Simulation summary

Formula  Symmetry  Case  Method  Remark  Initial-state Hf 4f binding-energy shift from the perfect crystal (one atom 4.0 Å from the defect's centre, the lower in value of 2 sorts there) [eV]  Initial-state Hf 4f binding-energy shift from the perfect crystal (one atom 4.0 Å from the defect's centre, the higher in value of 2 sorts there) [eV]  Initial-state Hf 4f binding-energy shift from the perfect crystal (one atom 4.7 Å from the defect's centre) [eV]  Initial-state Hf 4f binding-energy shift from the perfect crystal (one atom 5.1 Å from the defect's centre) [eV]
monoclinic HfO2  #14  In substitutional on Hf next to a Sn substitutional on Hf, charge -1  r2SCAN  such values missed their lab check, which had only other elements  -0.29  -0.21  -0.28  -0.29